DFT results

| Compound | Case | Method | Remark | Result |
|---|---|---|---|---|
| near-interfacial V_O in an amorphous Al₂O₃/In₃GaZn₂O₈ bilayer, both layers amorphous | distance to interface 2 = 5.2 Å, in a-In₃GaZn₂O₈, nearest neighbors 2 × In, 2 × Zn | TASK | one site in one model; a metastable level in HSE06; the glass itself may hold the carrier; the same calculation in HSE06 missed its lab check | (+1/0) charge transition level above the VBM of amorphous In₃GaZn₂O₈ 0.91 eV |
| near-interfacial V_O defect with one N atom added, a-HfO₂ on a-In₃GaZn₂O₈ | 6.4 Å into the a-In₃GaZn₂O₈ from interface 1 | TASK | one site in one model; a metastable level in HSE06; the glass itself may hold the carrier; includes a wider rearrangement of the stack; the same calculation in HSE06 missed its lab check | (+2/+1) charge transition level above the VBM of amorphous In₃GaZn₂O₈ 1.44 eV; (+1/0) charge transition level above the VBM of amorphous In₃GaZn₂O₈ 0.04 eV |